First-principles data

With DFT (r2SCAN), we obtain for tetragonal Cr₂Pd₅Pt in I4/mmm (remark: not the ground state) an energy of mixing from CrPt3 and CrPd3 in the Pm-3m structure of -8.843 meV/atom, a Poisson's ratio (Hill average) of 0.332, a longitudinal speed of sound in a polycrystal of 4.694 km/s, a transverse speed of sound in a polycrystal of 2.352 km/s and an elastic Debye temperature of 320.5 K.